Simulation summary

Crystal & Space group & Case & Functional & Remark & Result \\
\hline
Ca2Pt2Sn & Immm & - & N12 & - & near-Fermi-level density of states (DOS, window half-width ≈ 0.2 eV) 0.525 states/eV per atom \\
Pd$_2$Sc$_2$Ge (100) & #15 & 8.5 Å slab & r2SCAN+D3(BJ)+SOC & - & near-Fermi-level density of states (DOS, window half-width ≈ 0.2 eV) 0.587 states/eV per atom \\
MoTi$_5$ (110) & #2 & 5.3 Å slab & mTASK & - & near-Fermi-level density of states (DOS, window half-width ≈ 0.2 eV) 1.002 states/eV per atom \\
Sn$_6$Ru$_4$Sc (001) & #121 & 4.9 Å slab & GGA-PBEsol & doubtful & near-Fermi-level density of states (DOS, window half-width ≈ 0.2 eV) 1.169 states/eV per atom \\
SrY4Se5 & C2/m & - & r²SCAN & - & near-Fermi-level density of states (DOS, window half-width ≈ 0.2 eV) 0.396 states/eV per atom \\
Y3PtPd2Sn3 & P-62m & - & r2SCAN+SOC & - & near-Fermi-level density of states (DOS, window half-width ≈ 0.2 eV) 0.312 states/eV per atom \\
Sn$_4$Au$_2$Ni (001) & #12 & 11.5 Å slab & r²SCAN & - & near-Fermi-level density of states (DOS, window half-width ≈ 0.2 eV) 0.397 states/eV per atom \\
WTa$_2$Si$_2$ (100) & #127 & 13.1 Å slab & GGA-PBEsol & - & near-Fermi-level density of states (DOS, window half-width ≈ 0.2 eV) 0.425 states/eV per atom \\
Rh3Cu7 & C2/m & (110) surface, 10.5 Å film & r²SCAN & - & near-Fermi-level density of states (DOS, window half-width ≈ 0.2 eV) 0.962 states/eV per atom \\
BiZrSc & #129 & - & SCAN+rVV10 & - & near-Fermi-level density of states (DOS, window half-width ≈ 0.2 eV) 0.859 states/eV per atom \\
In$_2$Ni$_6$C (111) & #225 & 17.3 Å slab & GGA-PBEsol & - & near-Fermi-level density of states (DOS, window half-width ≈ 0.2 eV) 0.608 states/eV per atom \\
Ga$_2$Ca$_4$N (101) & #141 & 9.3 Å slab & WC & - & near-Fermi-level density of states (DOS, window half-width ≈ 0.2 eV) 0.341 states/eV per atom \\
Al$_3$AgY$_3$Ge$_2$ (10$\bar{1}$0) & #189 & 12.1 Å slab & HSE & doubtful & near-Fermi-level density of states (DOS, window half-width ≈ 0.2 eV) 0.397 states/eV per atom \\
ZnAg$_4$Ca$_5$ (101) & #123 & 3.6 Å slab & GGA-PBEsol & - & near-Fermi-level density of states (DOS, window half-width ≈ 0.2 eV) 0.678 states/eV per atom \\
Co2ZnGe & P4/mmm & (110) surface, 8.0 Å film & optB86b-vdW & - & near-Fermi-level density of states (DOS, window half-width ≈ 0.2 eV) 0.843 states/eV per atom \\
PtTi & #123 & - & MS-PBEl & - & near-Fermi-level density of states (DOS, window half-width ≈ 0.2 eV) 0.977 states/eV per atom; ⟨v$_F$⟩ 4.175 10⁵ m/s \\
CrIr3 & Pmmn & - & r²SCAN & - & near-Fermi-level density of states (DOS, window half-width ≈ 0.2 eV) 0.874 states/eV per atom \\
PdLaGe$_2$ & - & thin film exposing the (001) face, thickness ≈ 9 Å, Lu substituted for the outermost La & GGA-PBEsol & - & near-Fermi-level density of states (DOS, window half-width ≈ 0.2 eV) 0.528 states/eV per atom \\
Cu$_2$PdHf$_2$ (100) & #127 & 6.8 Å slab & GGA-PBEsol & - & near-Fermi-level density of states (DOS, window half-width ≈ 0.2 eV) 0.913 states/eV per atom \\
Mo$_5$Sc (100) & #12 & 9.6 Å slab & GGA-PBEsol & - & near-Fermi-level density of states (DOS, window half-width ≈ 0.2 eV) 1.083 states/eV per atom \\
GaEu (001) & #12 & 15.7 Å slab & HSE & - & near-Fermi-level density of states (DOS, window half-width ≈ 0.2 eV) 0.492 states/eV per atom; degree of spin polarisation around E$_F$ 2.44 %; largest local magnetic moment (spin contribution) 7.039 μB \\
InPtY$_2$ & - & thin film exposing the (110) face, slab thickness of about 10 Å, indexed in the ordered cell, In atoms nearest the surface replaced with Ga & MVS & - & near-Fermi-level density of states (DOS, window half-width ≈ 0.2 eV) 0.544 states/eV per atom \\
ZnLaCa (110) & #107 & 5.1 Å slab & SG4 & - & near-Fermi-level density of states (DOS, window half-width ≈ 0.2 eV) 1.359 states/eV per atom \\
TiRuPtAl & P4mm & - & MS1 & - & near-Fermi-level density of states (DOS, window half-width ≈ 0.2 eV) 0.395 states/eV per atom; ⟨v$_F$⟩ 3.947 10⁵ m/s \\
Zr3RhGa5 & P-62m & (10-10) surface, 22.9 Å film & HSE & - & near-Fermi-level density of states (DOS, window half-width ≈ 0.2 eV) 0.270 states/eV per atom \\
Al$_5$Si & #189 & - & GGA-PBEsol & - & near-Fermi-level density of states (DOS, window half-width ≈ 0.2 eV) 0.458 states/eV per atom \\
VTe4 & P4/nbm & sheet, 1 layer & rVV10 & - & near-Fermi-level density of states (DOS, window half-width ≈ 0.2 eV) 0.225 states/eV per atom; largest local magnetic moment (spin contribution) 1.432 μB \\
NbTi & - & thin film exposing the (110) face, thickness ≈ 10 Å, Ga substituted for the outermost Nb & HSE12s & - & near-Fermi-level density of states (DOS, window half-width ≈ 0.2 eV) 0.775 states/eV per atom \\
Sc2PTe2 & R-3m & sheet, 2 layers & r2SCAN+SOC & - & near-Fermi-level density of states (DOS, window half-width ≈ 0.2 eV) 0.460 states/eV per atom \\
MoPt & Pmma & - & r²SCAN & - & near-Fermi-level density of states (DOS, window half-width ≈ 0.2 eV) 0.656 states/eV per atom; ⟨v$_F$⟩ 4.004 10⁵ m/s \\
Al$_4$Cu$_2$Co (010) & #8 & 6.9 Å slab & HISS & - & near-Fermi-level density of states (DOS, window half-width ≈ 0.2 eV) 0.268 states/eV per atom \\
LaIrAl3 & I4mm & (100) surface, 4.3 Å film & vdW-DF-C09 & - & near-Fermi-level density of states (DOS, window half-width ≈ 0.2 eV) 0.652 states/eV per atom \\